Crystal; Symmetry; Method; r²SCAN bandgap excluding SOC [eV]
monoclinic CsCN₅; P2₁/c; r2SCAN; 2.41